DFT results

At the PBEsol level, a Cu_Co center (14-fold site) in Co3ZrHf2 in P4/mmm (substitution level 1/12) shows a N(E) within ~0.4 eV of E_F of 0.944 states/eV per atom, a spin polarisation of the electronic states near the Fermi level of -3.25 %, a total magnetic moment per cell of 6.311 μB and a maximum local spin moment of 0.832 μB.